Simulation summary

Ni5O4(AsO4)2 in C2 by r²SCAN+U → volume per atom 10.6 A^3/atom
Ca7Zr3Sb2O18 in P3 by diffusion Monte Carlo on cohesion (with LDA's fixed nodes) → E_coh (DMC) 5.96 eV atom⁻¹
SnH4 in I-42m by rev-vdW-DF2 → net spin moment 0.00 Bohr magnetons per atom
Pb2GaCl7 in P31m by r²SCAN+rVV10 → volume per atom 29.9 A^3/atom
YZrW2N6 in R3 by the learned potential PET-MAD, at its own relaxed structure and not DFT's → equilibrium volume predicted by a machine-learned interatomic potential 12.00 A^3/atom, ML-potential energy of formation for structures optimised with the same potential -1.110 eV atom⁻¹, ML-potential decomposition energy (negative if stable, all structures relaxed with the same potential) 39 meV per atom
Ca2MoCl6 in Pmma by r²SCAN+U+rVV10 → E_form -2.08 eV atom⁻¹
W2Ir2PtB5 in Imm2 by r2SCAN meta-GGA → E_form -0.35 eV atom⁻¹
Zn3MnTe4 in P-43m by r²SCAN+rVV10 → net spin moment 0.00 Bohr magnetons per atom